At the DD-PBE0 on HSE06 geometries level, the carbon–gallium complex (C_O–Ga_Si) in alpha-quartz silicon dioxide (charge -1, spin 1, about C1 symmetry, nucleus: O with 2 Si at 1.61 to 1.62 Å, 2.81 Å from the atom with the most spin) shows an isotropic ¹⁷O hyperfine coupling a of -9.74 MHz, an axial ¹⁷O hyperfine coupling b (A∥ = a + 2b) of -2.36 MHz, a quadrupole coupling eQVzz/h of ¹⁷O of -5.36 MHz and a net spin on the atom (in its Voronoi cell) of 0.032 electrons. According to PBEsol on HSE06 geometries, P on O's site in monoclinic HfO2 (space group P21/c) (charge 0, spin 1/2, on the O site with 3 Hf at a mean 2.08 Å, about C1 symmetry, nucleus: O with 4 Hf at 2.14 to 2.31 Å, 2.98 Å from the atom with the most spin) (remark: this charge is never the stable one) has an isotropic ¹⁷O hyperfine coupling a of -12.3 MHz, an axial ¹⁷O hyperfine coupling b (A∥ = a + 2b) of -3.48 MHz, a quadrupole coupling eQVzz/h of ¹⁷O of -0.93 MHz and a net spin on the atom (in its Voronoi cell) of 0.027 electrons. At the HSE06 level, the fluorine–fluorine complex (F_i–F_i) in bixbyite indium sesquioxide (space group Ia-3) (charge -1, spin 1/2, about C1 symmetry, nucleus: O with 3 In at 2.13 to 2.26 Å and 1 F at 2.31 Å, with the most spin) shows an isotropic ¹⁷O hyperfine coupling a of -50.9 MHz, an axial ¹⁷O hyperfine coupling b (A∥ = a + 2b) of -131 MHz, a quadrupole coupling eQVzz/h of ¹⁷O of -13.6 MHz, a field-gradient asymmetry η of 0.06, a net spin on the atom (in its Voronoi cell) of 0.875 electrons and a net s spin on the atom (in its PAW sphere) of 0.013 electrons. According to r2SCAN on HSE06 geometries, an oxygen vacancy (V_O) in theta-aluminium oxide (charge -1, spin 1/2, on the O site with 3 Al at a mean 1.79 Å, about Cs symmetry, nucleus: O with 4 Al at 1.88 to 1.98 Å, 4.4 Å from the atom with the most spin, mean of 2 alike) (remark: in a test radical the isotropic part was over 25% off the all-electron value) has an isotropic ¹⁷O hyperfine coupling a of -37.3 MHz and an axial ¹⁷O hyperfine coupling b (A∥ = a + 2b) of -3.74 MHz. At the r2SCAN on HSE06 geometries level, iridium on the gallium site (Ir_Ga) in IGZO (space group P2/m) (Ga and Zn ordered in rows, charge +3, spin 1/2, about Cs symmetry, nucleus: O with 1 Ir at 1.79 Å, 1 Ga at 2.10 Å and 1 Zn at 2.22 Å, 1.79 Å from the atom with the most spin, mean of 2 alike) (remark: in a test radical the isotropic part was over 25% off the all-electron value) shows an isotropic ¹⁷O hyperfine coupling a of -19.2 MHz and an axial ¹⁷O hyperfine coupling b (A∥ = a + 2b) of -25.3 MHz. According to DD-PBE0 on HSE06 geometries, the nitrogen–vacancy complex (N_O–V_O) in zinc(II) oxide (charge 0, spin 1/2, about Cs symmetry, nucleus: O with 4 Zn at 1.97 to 1.99 Å, 3.78 Å from the atom with the most spin) (remark: this charge is never the stable one) has an isotropic ¹⁷O hyperfine coupling a of -20.4 MHz, an axial ¹⁷O hyperfine coupling b (A∥ = a + 2b) of -4.21 MHz, a quadrupole coupling eQVzz/h of ¹⁷O of -0.62 MHz and a net spin on the atom (in its Voronoi cell) of 0.027 electrons.